DFT results

## Si-terminated bare CoSi2(111) surface (outermost trilayer Si-Co-Si), surface Co atom (bonded to 7 Si, and to Al of the adsorbate; 0.6 Å below the adsorbate-free surface's top heavy atom) beside reacted AlMe2Cl (split into CH3AlCl (on Co and Si) and CH3 (on Si)), 0.91 nm⁻² coverage
PBEsol ΔSCF on r2SCAN+rVV10 geometries results
remark: its lab check passed, but had no case like this; its calibration, in a metal, may not carry over; other products may be lower
core-level Co 2p3/2 binding energy (from the Fermi level, calibrated to one measured line): 778.56 eV

## bare Co(0001) slab, surface Co atom (bonded to 9 Co, and to C of the adsorbate; 0.1 Å above the adsorbate-free surface's top heavy atom; one of 3 alike) beside intact adsorbed benzene, 1.19 nm⁻² coverage
RPBE ΔSCF on r2SCAN+rVV10 geometries results
remark: its lab check passed, but had no case like this; its calibration, in a metal, may not carry over; about the mean of a spin-split line
core-level Co 2p3/2 binding energy (from the Fermi level, calibrated to one measured line): 778.18 eV